According to r²SCAN+rVV10+SOC, Cs2Pb2Cl3Br3 [P-4m2] (remark: doubtful: it includes the strain energy of another functional's geometry) has an enthalpy of formation of -1.66 eV atom⁻¹. According to GGA-PBEsol, NbMo4 [R-3m] has an average volume per atom of 16.2 A^3/atom.